Relaxed structures from a DFT study of one Hf atom on free-standing monolayer 1T-TiS2 with two S vacancies, one in each face and as close as they can be

They can include metastable forms and reference structures, such as a clean host or a free molecule. Learned potentials proposed many of the starting structures, and made any amorphous part.

A slab (HfS30Ti16, net moment 1 μB), relaxed in r2SCAN+rVV10:
47
Lattice="13.645 0 0 -6.8225 11.8169 0 0 0 17" pbc="T T F"
S -3.943 11.344 6.666
S 7.647 8.14 7.036
S 4.434 2.506 7.058
S -0.698 11.325 7.145
S 5.938 5.247 7.162
S 9.371 5.306 7.244
S -2.489 8.255 7.157
S 0.624 2.289 7.28
S 7.715 2.443 7.27
S -0.893 5.361 7.279
S 2.534 5.392 7.266
S 0.916 8.339 7.304
S 10.989 2.441 7.377
S 2.589 11.345 7.428
S 4.408 8.592 7.607
Ti -5.406 10.18 7.926
Ti 2.645 1.471 8.113
Ti -2.386 10.279 8.412
Ti 5.957 7.034 8.484
Ti 5.995 1.479 8.594
Ti 0.856 4.457 8.64
Ti 9.336 7.303 8.561
Ti -0.851 7.36 8.642
Ti 4.218 4.284 8.68
Ti 7.687 4.318 8.731
Ti 2.562 7.327 8.735
Ti 0.744 10.301 8.722
Ti 12.529 1.705 8.824
Ti 11.013 4.541 8.753
Ti 9.232 1.52 8.891
Ti 3.928 10.46 9.005
S 6.478 11.156 9.154
S 4.165 0.457 9.897
S 2.45 3.136 9.927
S -4.291 9.397 9.88
S 7.619 6.461 10.029
S 5.905 3.375 10.088
S 0.851 6.339 10.102
S 4.31 6.31 10.051
S -2.582 6.444 10.099
S -0.944 9.326 10.072
S 7.523 0.474 10.161
S -0.869 3.468 10.198
S 9.313 3.542 10.222
S 10.934 0.628 10.334
S 2.451 9.313 10.278
Hf -4.974 11.673 10.297

A slab (HfS30Ti16), relaxed in r2SCAN+rVV10:
47
Lattice="13.645 0 0 -6.8225 11.8169 0 0 0 17" pbc="T T F"
S 0.865 2.435 6.843
S 4.407 2.547 6.807
S -4.28 11.352 6.841
S 7.679 2.51 6.937
S 10.979 2.515 6.861
S -0.871 5.434 6.923
S 2.617 5.443 6.892
S 6.01 5.399 6.938
S 9.353 5.403 6.922
S -2.555 8.349 6.925
S 7.666 8.254 6.862
S -0.802 11.366 6.891
S 0.852 8.372 6.959
S 4.274 8.445 7.038
S 2.626 11.299 7.036
Ti 2.802 1.619 8.051
Ti -0.917 1.836 8.158
Ti -5.692 10.111 8.158
Ti 9.296 1.527 8.343
Ti 0.909 4.514 8.267
Ti 11.021 4.517 8.339
Ti 5.97 7.29 8.344
Ti 9.419 7.289 8.344
Ti -0.868 7.383 8.329
Ti -2.458 10.355 8.271
Ti 6.061 1.483 8.37
Ti 7.668 4.427 8.435
Ti 4.312 4.507 8.371
Ti 2.493 7.304 8.369
Ti 0.746 10.33 8.37
Ti 3.956 10.167 8.557
S 4.17 0.534 9.652
S 11.212 0.536 9.709
S 2.544 3.349 9.65
S 6.067 9.444 9.707
S 7.649 0.491 9.803
S -0.785 3.417 9.753
S 5.967 3.448 9.791
S 9.391 3.446 9.796
S -2.545 6.41 9.8
S 0.818 6.364 9.775
S 4.249 6.383 9.802
S 7.676 6.413 9.798
S -0.904 9.346 9.777
S -4.259 9.435 9.754
S 2.435 9.286 9.915
Hf 6.608 11.693 10.193

A slab (HfS30Ti16, net moment 2 μB), relaxed in r2SCAN+rVV10:
47
Lattice="13.645 0 0 -6.8225 11.8169 0 0 0 17" pbc="T T F"
S -3.871 11.152 6.456
S 4.595 2.633 6.813
S 5.976 5.344 7.149
S -2.505 8.167 7.116
S 7.612 8.269 7.066
S -0.617 11.323 7.061
S 7.802 2.53 7.242
S 9.421 5.363 7.328
S 0.927 8.342 7.343
S -0.826 5.288 7.42
S 2.455 5.419 7.36
S 11.074 2.411 7.524
S 2.655 11.368 7.5
S 4.385 8.634 7.647
S 0.611 1.086 7.709
Ti 2.989 1.311 7.752
Ti -5.624 10.447 7.824
Ti -2.328 10.222 8.26
Ti 6.07 1.5 8.469
Ti 5.923 7.088 8.527
Ti 4.213 4.27 8.551
Ti 9.278 7.465 8.562
Ti 7.702 4.397 8.737
Ti -0.884 7.444 8.681
Ti 0.783 10.326 8.724
Ti 2.605 7.44 8.818
Ti 9.195 1.531 8.914
Ti 11.012 4.551 8.869
Ti 0.845 4.68 8.905
Ti 12.344 1.488 9.134
Ti 3.923 10.427 9.148
S 4.188 0.445 9.641
S 2.441 2.962 9.657
S -4.359 9.701 9.701
S 6.328 10.917 9.694
Hf 1.704 0.394 9.963
S 5.883 3.373 9.99
S 7.619 6.535 10.043
S -0.971 9.39 10.042
S 7.463 0.508 10.144
S 4.322 6.264 10.05
S -2.636 6.519 10.13
S -0.806 3.379 10.29
S 9.276 3.582 10.265
S 0.842 6.455 10.267
S 2.385 9.316 10.381
S 10.712 0.614 10.544

A slab (HfS30Ti16), relaxed in r2SCAN+rVV10:
47
Lattice="13.645 0 0 -6.8225 11.8169 0 0 0 17" pbc="T T F"
S -3.322 11.534 6.174
S 4.422 2.72 6.967
S -0.399 11.465 7.095
S 7.807 2.658 7.188
S -2.716 8.43 7.217
S 9.271 5.546 7.343
S 5.96 5.593 7.337
Ti -4.6 9.965 7.267
S -0.97 5.526 7.354
S 0.602 0.121 7.502
S 11.252 2.45 7.502
S 2.38 5.468 7.484
S 0.846 8.446 7.47
S 7.263 8.49 7.582
Ti 2.932 1.232 7.845
S 4.133 8.498 7.782
S 2.892 11.354 7.805
Ti -2.141 10.515 8.345
Ti 6.051 1.653 8.504
Ti 4.352 4.609 8.537
Ti 9.19 1.69 8.689
Ti 11.002 4.539 8.827
Ti 7.661 4.551 8.815
Ti 9.261 7.363 8.806
Ti -1.02 7.597 8.758
Ti -0.672 1.799 8.88
Ti 0.585 4.855 8.89
Ti 0.818 10.466 8.851
Ti 2.36 7.367 9.002
Ti 5.769 7.309 9.106
S 1.585 2.689 9.155
Hf 7.084 10.266 9.35
Ti 3.913 10.07 9.467
S 4.188 0.619 9.659
S -4.257 9.746 9.736
S 5.827 3.481 10.029
S 7.614 0.695 10.136
S 9.31 3.48 10.222
S -2.686 6.583 10.212
S -0.947 9.552 10.152
S 12.187 0.171 10.282
S -1.01 3.647 10.318
S 4.043 6.14 10.317
S 7.654 6.366 10.307
S 0.583 6.564 10.381
S 2.196 9.293 10.607
S 5.633 8.975 10.826

A slab (HfS30Ti16, net moment 2 μB), relaxed in r2SCAN+rVV10:
47
Lattice="13.645 0 0 -6.8225 11.8169 0 0 0 17" pbc="T T F"
S 7.488 8.538 6.612
S -3.984 11.297 6.626
S 4.083 7.959 6.683
S 4.543 2.55 6.763
S 6.13 5.396 6.771
S 9.414 5.51 6.932
S -2.478 8.363 6.866
S 7.916 2.499 6.977
Hf 5.199 10.066 7.023
S -0.576 11.336 6.952
S 13.385 0.286 7.089
S -0.848 5.449 7.067
S 0.936 8.405 7.062
S 11.179 2.593 7.213
S 2.45 5.17 7.256
S 3 11.269 7.398
Ti 3.09 1.327 7.928
Ti -5.692 10.298 7.984
Ti 4.593 4.551 8.21
Ti 5.944 7.265 8.237
Ti -2.401 10.301 8.249
Ti 6.259 1.508 8.34
Ti -4.187 7.423 8.324
Ti 7.796 4.536 8.372
Ti 2.581 7.288 8.445
Ti -0.877 7.527 8.416
Ti -2.627 4.648 8.537
Ti 0.854 10.293 8.495
Ti 9.392 1.728 8.634
Ti 0.621 4.706 8.641
Ti -1.022 1.87 8.812
S 1.375 2.41 9.067
S 5.92 9.588 9.336
Ti 3.856 10.713 9.507
S 4.329 0.571 9.626
S -4.269 9.524 9.629
S 5.989 3.51 9.742
S 7.69 6.567 9.688
S 4.352 6.379 9.76
S 7.766 0.509 9.901
S -2.632 6.656 9.871
S -0.846 9.442 9.861
S 9.313 3.662 9.979
S 0.818 6.496 9.972
S -1.024 3.814 10.128
S 2.397 9.127 10.143
S 11.192 0.955 10.388

A slab (HfS30Ti16, net moment 2 μB), relaxed in r2SCAN+rVV10:
47
Lattice="13.645 0 0 -6.8225 11.8169 0 0 0 17" pbc="T T F"
S 4.429 2.447 6.628
S 4.199 8.173 6.59
S 7.513 8.58 6.597
S -3.981 11.23 6.566
S 5.952 5.341 6.707
S -2.499 8.322 6.695
S -0.842 5.392 6.849
S 2.458 5.412 6.825
S 9.359 5.428 6.779
S -0.596 11.334 6.802
S 7.799 2.469 6.862
S 0.938 8.469 6.852
Hf 5.385 10.225 7.046
S 11.049 2.512 7.078
S 3.077 11.299 7.34
S 0.183 0.546 7.487
Ti 2.948 1.359 7.914
Ti 5.902 7.201 8.098
Ti -5.537 10.257 8.059
Ti -2.351 10.275 8.085
Ti 6.157 1.478 8.224
Ti 4.25 4.384 8.159
Ti 7.639 4.491 8.245
Ti -4.208 7.371 8.153
Ti 2.587 7.383 8.222
Ti -0.862 7.471 8.173
Ti -2.648 4.643 8.313
Ti 0.815 4.732 8.362
Ti 0.857 10.293 8.364
Ti 9.259 1.714 8.567
Ti 12.306 1.771 8.774
S 2.371 3.173 9.289
S 5.969 9.615 9.341
S 4.272 0.48 9.509
S 7.647 6.545 9.545
Ti 3.873 10.684 9.459
S 5.912 3.477 9.618
S 4.283 6.381 9.591
S -4.136 9.387 9.591
S 0.848 6.477 9.722
S -2.566 6.565 9.669
S -0.818 9.353 9.678
S 7.631 0.49 9.798
S -0.843 3.675 9.824
S 9.295 3.697 9.81
S 2.368 9.117 10.01
S 10.947 0.931 10.434

A slab (HfS30Ti16, net moment 2 μB), relaxed in r2SCAN+rVV10:
47
Lattice="13.645 0 0 -6.8225 11.8169 0 0 0 17" pbc="T T F"
S 10.811 2.86 6.631
S 7.47 2.581 6.78
S 4.344 2.568 6.875
S -0.852 5.532 7.033
S 5.86 5.524 7.027
S 9.211 5.582 6.954
S 2.518 5.52 7.083
S -2.632 8.379 7.141
S -0.888 11.234 7.14
S 0.851 8.482 7.241
S 7.563 8.407 7.3
S -4.555 11.22 7.34
S 0.734 2.285 7.442
S 4.268 8.479 7.377
S 3.752 11.802 7.676
Ti 9.081 1.796 8.127
Ti 12.199 1.767 8.09
Ti 2.917 1.443 8.216
Ti 10.917 4.564 8.285
Ti 5.999 1.513 8.391
Ti 4.212 4.459 8.417
Ti 7.507 4.533 8.386
Ti 0.84 4.642 8.465
Ti -0.953 7.372 8.493
Ti 9.374 7.279 8.554
Ti -2.645 10.331 8.573
Ti 5.92 7.217 8.72
Ti 2.491 7.386 8.675
Ti 0.55 10.26 8.745
Ti 7.762 9.981 8.912
Ti 4.348 9.96 9.09
S 6.211 11.763 9.616
S 7.814 0.569 9.696
S 9.322 3.431 9.706
S -1.151 3.435 9.837
S 5.946 3.434 9.818
S 4.224 0.548 9.903
S 2.596 3.398 9.86
S -2.598 6.382 9.928
Hf 0.685 1.955 9.957
S 7.705 6.245 9.993
S 4.171 6.259 10.025
S 0.734 6.368 10.016
S -0.976 9.307 10.075
S -4.197 9.238 10.171
S 2.449 9.377 10.166
S 6.041 8.96 10.369

A slab (HfS30Ti16, net moment 2 μB), relaxed in r2SCAN+rVV10:
47
Lattice="13.645 0 0 -6.8225 11.8169 0 0 0 17" pbc="T T F"
S 1.165 2.868 6.574
S 4.486 2.592 6.806
S 7.576 2.546 6.95
S 2.73 5.609 6.974
S -0.9 5.529 7.067
S 6.071 5.515 7.091
S 9.391 5.502 7.151
S 0.889 8.383 7.2
S -0.859 11.222 7.196
S -2.603 8.466 7.299
S 11.092 2.305 7.39
S 4.356 8.423 7.367
S 7.642 8.447 7.445
S 2.792 11.221 7.423
S -5.406 11.706 7.669
Hf -0.312 1.681 8.036
Ti 2.859 1.79 8.109
Ti 8.981 1.452 8.322
Ti 1.027 4.62 8.262
Ti 5.912 1.495 8.45
Ti 4.412 4.535 8.428
Ti 7.699 4.445 8.508
Ti -2.578 4.602 8.521
Ti -0.788 7.367 8.543
Ti 2.548 7.296 8.61
Ti 0.894 10.326 8.644
Ti -4.229 7.356 8.749
Ti 5.99 7.213 8.788
Ti -2.308 10.246 8.797
Ti 4.132 9.987 8.994
Ti 7.56 9.947 9.141
S 4.075 0.571 9.726
S 2.571 3.416 9.688
S -0.58 3.401 9.815
S 5.583 11.813 9.75
Ti 11.212 2.026 9.898
S 5.951 3.43 9.877
S 9.339 3.368 9.925
S 7.642 0.537 9.976
S 4.2 6.235 10.05
S 0.858 6.35 9.954
S 7.741 6.249 10.104
S -2.459 6.34 10.066
S -0.783 9.292 10.132
S 2.442 9.22 10.238
S -4.196 9.362 10.229
S 5.87 8.971 10.426

A slab (HfS30Ti16), relaxed in r2SCAN+rVV10:
47
Lattice="13.645 0 0 -6.8225 11.8169 0 0 0 17" pbc="T T F"
S 0.985 2.726 6.502
S 4.427 2.492 6.598
S 11.053 2.526 6.656
S 6.103 5.427 6.733
S -0.875 5.514 6.729
S 2.69 5.491 6.665
S 7.74 2.405 6.762
S 9.405 5.441 6.782
S 0.903 8.353 6.804
S -0.838 11.242 6.846
S -2.536 8.426 6.927
S 4.362 8.394 6.883
S 2.712 11.256 6.88
S 7.75 8.358 6.97
S 1.022 0.003 7.785
Ti 2.731 1.799 7.923
Hf -0.771 1.776 7.991
Ti 0.933 4.552 8.046
Ti 4.42 4.482 8.11
Ti 6.063 1.472 8.172
Ti 9.405 1.451 8.187
Ti 7.76 4.396 8.195
Ti -2.562 4.496 8.226
Ti -0.759 7.302 8.191
Ti 2.555 7.261 8.166
Ti 0.924 10.319 8.214
Ti -4.13 7.219 8.332
Ti 5.985 7.191 8.309
Ti 4.064 10.06 8.427
Ti -2.227 10.185 8.443
Ti 7.74 9.746 8.714
S 4.1 0.51 9.371
S 11.373 0.384 9.543
S 2.607 3.438 9.469
S 7.738 0.509 9.634
S 5.986 3.387 9.575
S -0.635 3.572 9.634
S 4.259 6.29 9.65
S 0.927 6.407 9.628
S 9.356 3.452 9.683
S -2.432 6.344 9.731
S 7.721 6.289 9.704
S 2.503 9.232 9.764
S -0.687 9.285 9.773
S -4.062 9.246 9.873
S 5.881 9.214 9.862
Ti 11.204 2.459 10.498

A slab (HfS30Ti16, net moment 2 μB), relaxed in r2SCAN+rVV10:
47
Lattice="13.645 0 0 -6.8225 11.8169 0 0 0 17" pbc="T T F"
Ti 4.185 0.441 6.724
S 7.599 2.547 6.833
S 0.547 2.58 6.834
S 4.097 2.688 6.816
S 10.905 2.598 6.852
S -0.974 5.494 6.931
S 9.17 5.489 6.912
S -2.702 8.262 6.935
S 5.77 5.53 7.031
S -4.602 11.122 6.99
S -0.727 11.105 6.996
S 2.425 5.533 7.055
S 0.785 8.404 7.188
S 7.439 8.414 7.157
S 4.103 8.582 7.365
Ti 10.91 4.625 8.297
Hf 2.128 1.604 8.404
Ti 6.122 1.605 8.356
Ti 9.235 1.87 8.367
Ti 12.549 1.873 8.362
Ti 0.689 4.611 8.4
Ti 7.496 4.582 8.376
Ti 9.252 7.301 8.445
Ti -2.696 10.073 8.375
Ti 4.109 4.561 8.456
Ti -1.045 7.305 8.462
Ti 2.321 7.312 8.639
Ti 5.896 7.307 8.613
Ti 7.746 10.112 8.733
Ti 0.494 10.117 8.766
S 10.896 0.257 9.019
Ti 4.114 9.815 9.229
S 4.196 0.501 9.253
S 0.393 0.458 9.677
S 7.747 0.503 9.65
S 5.846 3.442 9.773
S -1.075 3.556 9.822
S 9.252 3.561 9.82
S 2.365 3.526 9.857
S -2.726 6.389 9.889
S 4.121 6.333 9.991
S 7.596 6.345 9.951
S 0.607 6.358 9.978
S -4.273 9.258 10.004
S -1.143 9.253 10.018
S 6.026 9.212 10.247
S 2.213 9.225 10.276

A slab (HfS30Ti16, net moment 4 μB), relaxed in r2SCAN+rVV10:
47
Lattice="13.645 0 0 -6.8225 11.8169 0 0 0 17" pbc="T T F"
S 0.632 2.69 6.214
S 10.576 3.007 6.278
S 7.228 2.539 6.902
S 2.514 5.513 6.935
S -1.04 5.683 6.852
S 10.482 0.033 7.05
Ti 12.334 1.738 7.086
S 5.778 5.452 7.132
S 9.062 5.657 7.095
S 4.34 8.371 7.088
S 0.707 8.534 7.168
S 7.669 8.461 7.527
S -1.2 11.168 7.538
S -2.784 8.635 7.615
S 3.811 2.108 7.666
S 6.651 11.508 7.715
Ti 9.118 1.818 7.87
Ti 10.836 4.569 8.094
Ti 0.711 4.688 8.135
Hf 1.298 1.729 8.4
Ti 2.473 7.478 8.446
Ti 4.046 4.487 8.499
Ti 7.403 4.495 8.537
Ti 4.45 10.114 8.49
Ti -0.995 7.29 8.564
Ti 6.127 1.273 8.656
Ti 5.907 7.241 8.712
Ti 0.553 10.136 8.83
Ti 9.341 7.298 8.87
S -0.946 2.864 9.091
Ti 7.72 9.985 9.241
Ti -2.51 10.277 9.473
S 8.18 0.497 9.55
S 9.386 3.368 9.559
S 0.771 6.362 9.811
S 2.649 9.483 9.815
S -2.533 6.105 9.934
S 2.236 0.064 10.012
Ti 3.783 1.927 10.025
S 5.727 3.396 9.989
S 2.099 3.597 9.954
S 4.053 6.357 9.975
S 7.514 6.199 10.143
S 5.83 9.294 10.277
S -0.737 9.042 10.38
S -4.267 8.938 10.595
S 5.286 0.306 10.786

A slab (HfS30Ti16), relaxed in r2SCAN+rVV10:
47
Lattice="13.645 0 0 -6.8225 11.8169 0 0 0 17" pbc="T T F"
S 0.642 2.247 5.906
S 10.635 2.713 6.797
Ti 12.606 1.726 7.267
S 7.425 2.553 7.357
S 9.116 5.604 7.418
S 4.202 8.161 7.448
S 2.628 11.286 7.44
S 5.866 5.441 7.546
S -0.905 5.579 7.458
S 0.786 8.387 7.501
S 7.622 8.398 7.633
S 2.318 5.245 7.651
S -2.722 8.616 7.693
S -1.017 11.303 7.684
S 5.975 11.295 7.659
S 4.313 2.451 7.805
Hf 1.89 2.71 7.944
Ti 9.125 1.625 8.451
Ti 10.816 4.586 8.507
Ti 4.202 9.993 8.703
S 2.292 0.257 8.788
Ti -1.056 7.591 8.907
Ti 0.896 10.287 8.873
Ti 6.188 1.34 9.037
Ti 7.538 4.478 8.98
Ti 2.438 7.317 9.004
Ti 4.279 4.614 9.054
Ti 5.911 7.267 9.073
Ti 9.311 7.389 9.079
Ti 7.6 10.109 9.11
Ti 0.5 4.885 9.192
S -0.494 2.653 9.258
Ti -2.557 10.49 9.371
S 9.539 3.323 10.033
Ti 3.717 1.787 10.079
S 8.022 0.525 10.237
S -2.554 6.24 10.25
S 2.594 9.417 10.29
S 2.276 3.553 10.422
S -0.742 9.337 10.444
S 5.832 9.432 10.399
S 5.787 3.331 10.464
S 7.629 6.319 10.48
S 4.159 6.469 10.499
S 0.739 6.676 10.535
S -4.354 9.34 10.564
S 4.921 0.181 11.094

A slab (HfS30Ti16, net moment 2 μB), relaxed in r2SCAN+rVV10:
47
Lattice="13.645 0 0 -6.8225 11.8169 0 0 0 17" pbc="T T F"
S 0.549 1.589 6.173
S 10.682 2.935 6.303
S 7.244 2.577 6.874
S -0.882 5.741 7.005
S 9.088 5.721 7.105
S 5.733 5.506 7.233
S 2.446 5.589 7.169
S 3.636 11.697 7.198
Ti 12.25 1.518 7.283
S 4.3 8.433 7.4
S 0.754 8.626 7.413
S -1.191 11.163 7.593
S 3.789 2.184 7.713
S -2.777 8.633 7.662
Ti 9.124 1.805 7.833
S 7.593 8.671 7.752
Ti 10.928 4.586 8.054
Hf 1.302 1.756 8.519
Ti 7.434 4.532 8.499
Ti 0.744 4.884 8.526
Ti 6.122 1.318 8.626
Ti 4.026 4.491 8.631
Ti -1.016 7.412 8.702
Ti 2.49 7.548 8.746
Ti 5.873 7.254 8.895
Ti 9.367 7.289 8.914
Ti 4.385 10.123 8.917
S -0.846 3.079 9.009
S 13.023 0.012 9.131
Ti 0.508 10.229 9.068
S 9.45 3.367 9.502
Ti -2.504 10.29 9.496
S 8.192 0.604 9.595
Ti 7.642 9.926 9.617
S -4.45 11.815 9.876
S 5.806 3.399 9.996
S -2.563 6.102 9.99
Ti 3.901 1.913 10.087
S 2.173 3.555 10.117
S 0.759 6.473 10.123
S 7.584 6.148 10.178
S 4.076 6.321 10.177
S 2.554 9.504 10.178
S -0.82 9.031 10.542
S 5.792 9.055 10.622
S -4.227 8.91 10.735
S 5.378 0.263 10.826

A slab (HfS30Ti16, net moment 2 μB), relaxed in r2SCAN+rVV10:
47
Lattice="13.645 0 0 -6.8225 11.8169 0 0 0 17" pbc="T T F"
S 0.756 2.776 6.276
S 10.479 2.768 6.431
S -1.049 5.601 6.811
S 2.632 5.454 6.935
Ti 12.481 1.944 7.112
S 7.183 2.477 7.14
S 9.053 5.622 7.145
S 4.414 8.348 7.127
S 0.878 8.452 7.058
S 5.841 5.431 7.241
S 2.821 11.375 7.195
S -2.671 8.566 7.414
S -0.969 11.183 7.46
S 7.706 8.643 7.589
S 3.76 1.961 7.846
S 6.339 11.64 7.806
Ti 9.021 1.685 8.098
Ti 0.768 4.696 8.096
Ti 10.815 4.551 8.154
Ti -0.852 7.304 8.418
Ti 2.54 7.381 8.422
Ti 4.351 10.088 8.547
Ti 1.103 10.326 8.533
Hf 1.289 1.751 8.556
Ti 4.097 4.454 8.605
Ti 7.42 4.486 8.69
Ti 5.963 7.28 8.757
Ti 9.376 7.384 8.812
Ti 5.997 1.188 8.898
S -0.938 2.997 9.134
Ti -2.178 10.061 9.192
Ti 7.655 10.179 9.357
S 9.413 3.357 9.69
S 0.795 6.391 9.781
S 8.015 0.534 9.932
S -2.489 6.171 9.861
S 2.09 3.714 9.953
S 4.116 6.353 10.019
S 2.665 9.312 9.972
S 5.69 3.355 10.14
Ti 3.65 1.952 10.224
S 7.631 6.302 10.184
S -0.492 9.079 10.176
S 5.819 9.311 10.344
S -4.127 9.196 10.413
S 1.656 0.392 10.507
S 4.907 0.075 10.724

A slab (HfS30Ti16, net moment 2 μB), relaxed in r2SCAN+rVV10:
47
Lattice="13.645 0 0 -6.8225 11.8169 0 0 0 17" pbc="T T F"
S 0.646 2.803 6.601
S 4.304 8.226 6.834
S 10.957 2.48 6.949
S 7.38 2.502 6.961
S 5.867 5.333 7.038
S 2.555 5.359 7.034
S -0.971 5.486 7.008
S 0.833 8.377 6.99
S 6.224 11.342 6.974
S 2.656 11.389 6.989
Hf 1.715 0.759 7.066
S 9.295 5.469 7.088
S 7.748 8.387 7.113
S -2.589 8.485 7.236
S -0.973 11.212 7.237
S 3.887 2.015 7.368
Ti -0.783 1.768 8.059
Ti 4.336 10.08 8.098
Ti 9.05 1.644 8.158
Ti 2.506 7.391 8.342
Ti 10.965 4.46 8.439
Ti 5.979 7.27 8.425
Ti 1.048 10.336 8.395
Ti 7.538 4.496 8.516
Ti 0.749 4.64 8.45
Ti -0.842 7.32 8.47
Ti 5.98 1.336 8.623
Ti 4.181 4.578 8.587
Ti 9.386 7.36 8.59
Ti 7.542 10.104 8.66
Ti -2.219 10.117 8.924
S 1.056 0.629 9.436
Ti 3.112 1.738 9.548
S -0.884 3.36 9.747
S 2.721 9.369 9.731
S 7.87 0.483 9.839
S 9.325 3.351 9.787
S 5.835 3.411 9.906
S -2.557 6.327 9.929
S 0.875 6.487 9.889
S 4.231 6.47 9.886
S 5.783 9.374 9.861
S 7.628 6.391 9.951
S -4.284 9.4 9.967
S 2.44 3.804 10.146
S -0.558 9.222 10.065
S 4.605 0.247 10.399

A slab (HfS30Ti16, net moment 2 μB), relaxed in r2SCAN+rVV10:
47
Lattice="13.645 0 0 -6.8225 11.8169 0 0 0 17" pbc="T T F"
S 0.795 2.654 6.246
S 10.462 2.69 6.373
S -1.057 5.513 6.736
S 2.585 5.379 6.873
S 0.827 8.391 6.904
Ti 12.475 1.956 7.106
S 7.206 2.459 7.069
S 4.443 8.215 7.08
S 2.749 11.268 7.119
S 9.048 5.587 7.173
S -1.014 11.172 7.246
S 5.802 5.353 7.254
S -2.826 8.32 7.31
S -4.489 11.072 7.689
S 3.865 2.083 7.801
Ti 0.718 4.62 8.046
S 6.096 11.692 7.957
Ti 8.988 1.573 8.051
Ti 10.881 4.363 8.109
Ti -0.816 7.297 8.294
Ti 2.459 7.322 8.347
Hf 1.44 1.547 8.427
Ti 0.938 10.216 8.412
Ti 4.321 9.983 8.465
Ti 4 4.389 8.553
Ti 7.424 4.419 8.654
Ti 5.958 1.165 8.762
Ti -2.407 10.089 8.847
Ti -4.073 7.103 8.909
Ti 5.679 7.116 8.855
S -0.906 2.993 9.127
Ti -5.733 10.532 9.531
S 9.397 3.241 9.647
S 0.754 6.322 9.713
S 7.924 0.429 9.84
S 2.067 3.622 9.873
S -2.397 6.037 9.896
S -0.633 9.104 9.946
S 2.603 9.284 9.858
S 5.97 9.229 10.029
S 5.728 3.322 10.114
S 3.976 6.264 10.072
S 7.589 6.322 10.07
Ti 3.738 2.005 10.241
S -4.162 9.076 10.348
S -2.067 11.808 10.509
S 1.465 0.595 10.754

A slab (HfS30Ti16, net moment 2 μB), relaxed in r2SCAN+rVV10:
47
Lattice="13.645 0 0 -6.8225 11.8169 0 0 0 17" pbc="T T F"
S 0.026 1.113 5.966
S 10.647 2.687 7.236
Hf 7.101 10.943 7.241
S 7.433 2.589 7.669
S -0.782 5.549 7.659
S 9.259 5.595 7.709
S 2.545 5.449 7.836
S 5.89 5.478 7.846
S 0.886 8.479 7.822
Ti -1.007 1.916 7.897
S 4.231 2.477 7.892
S 4.303 8.372 7.897
S -2.647 8.516 7.882
S -0.9 11.342 7.946
S 7.581 8.553 8.007
S 2.778 11.341 8.022
S -4.486 11.468 8.354
Ti 9.083 1.709 8.905
Ti -2.606 4.514 8.89
Ti 7.577 4.558 9.218
Ti -0.884 7.524 9.153
Ti 0.854 10.433 9.246
S 5.907 11.753 9.189
Ti 6.007 1.557 9.333
Ti 4.23 4.513 9.317
Ti 0.821 4.808 9.254
Ti -4.178 7.294 9.317
Ti 2.511 7.44 9.29
Ti 2.997 1.597 9.538
Ti 5.885 7.233 9.452
Ti 4.169 10.003 9.458
Ti -2.472 10.284 9.469
S -0.731 3.118 9.873
Ti 7.649 9.994 9.868
S 9.505 3.414 10.412
S 7.82 0.612 10.6
S -2.484 6.311 10.551
S 2.394 3.491 10.654
S 6 3.535 10.704
S 7.73 6.393 10.716
S 0.762 6.505 10.713
S -0.749 9.375 10.737
S 4.156 6.385 10.795
S 2.457 9.358 10.803
S 4.414 0.528 10.914
S 5.81 9.22 11.034
S -4.11 9.264 10.95

A slab (HfS30Ti16, net moment 2 μB), relaxed in r2SCAN+rVV10:
47
Lattice="13.645 0 0 -6.8225 11.8169 0 0 0 17" pbc="T T F"
S 10.804 2.766 6.492
S 2.507 11.336 6.824
S 7.464 2.638 6.945
S -0.748 5.41 6.931
S 0.871 8.359 6.919
S 4.323 8.365 6.944
S 2.591 5.315 7.041
S 5.914 5.485 7.139
S 9.248 5.682 7.062
S 0.993 1.162 7.153
S -2.538 8.528 7.233
S -1.028 11.324 7.152
S 4.082 2.351 7.282
Ti -1.083 2.11 7.729
S 7.797 8.948 7.775
Ti 9.187 1.67 8.047
Ti -2.634 4.626 8.215
Ti 2.553 7.352 8.346
Ti 3.884 10.127 8.345
Ti 0.874 10.384 8.28
Ti -0.711 7.365 8.386
Ti 5.948 1.475 8.526
Ti 4.318 4.453 8.544
Ti 7.65 4.633 8.533
Ti 0.901 4.716 8.538
Ti 5.873 7.442 8.583
Hf 6.868 11.128 8.573
Ti -3.971 7.392 8.695
Ti -2.186 10.157 8.92
S 11.528 0.516 8.987
Ti 2.668 1.483 8.973
S -0.861 3.389 9.557
S 9.45 3.401 9.644
S 7.856 0.572 9.696
S 2.426 9.326 9.834
S 6.004 3.508 9.932
S -2.36 6.255 9.905
S 4.215 6.428 9.935
S 0.91 6.485 9.928
S 2.466 3.481 10.005
S 7.691 6.552 10.023
S -0.487 9.272 10.003
S 4.433 0.466 10.109
S 5.534 9.456 10.05
Ti 7.821 8.945 10.211
S -5.476 11.65 10.41
S -3.567 9.041 10.508

A slab (HfS30Ti16), relaxed in r2SCAN+rVV10:
47
Lattice="13.645 0 0 -6.8225 11.8169 0 0 0 17" pbc="T T F"
S 0.835 2.596 6.711
S 4.33 2.501 6.77
S 11.058 2.476 6.841
S -0.886 5.479 6.84
S 2.642 5.523 6.824
S 7.65 2.441 6.939
S 6.065 5.439 6.871
S 0.864 8.378 6.931
S 9.399 5.424 6.972
S 4.28 8.52 7.007
S -0.93 11.251 7.022
S 2.571 11.342 6.975
S -2.557 8.433 7.113
S 7.885 8.404 7.148
Hf 6.152 10.046 7.178
Ti 2.628 1.84 8.103
Ti 0.925 4.59 8.138
S -5.931 11.787 8.124
Ti -0.908 1.804 8.19
Ti 5.992 1.45 8.344
Ti -2.568 4.514 8.305
Ti 4.341 4.494 8.26
Ti 9.317 1.528 8.396
Ti 7.719 4.374 8.389
Ti 5.995 7.148 8.435
Ti -0.72 7.287 8.354
Ti 2.565 7.403 8.361
Ti 0.797 10.306 8.371
Ti -4.048 7.258 8.573
Ti -2.25 10.142 8.686
Ti 3.806 10.412 8.678
Ti -5.593 9.718 9.143
S 3.995 0.486 9.534
S 2.557 3.487 9.633
S 11.269 0.59 9.659
S 5.946 3.423 9.733
S -0.754 3.46 9.669
S 5.867 9.439 9.653
S 7.634 0.518 9.793
S 9.425 3.457 9.79
S 0.915 6.335 9.757
S 7.699 6.349 9.849
S 4.257 6.376 9.779
S -2.364 6.244 9.88
S -0.659 9.236 9.968
S 2.375 9.229 9.952
S -3.799 9.027 10.289
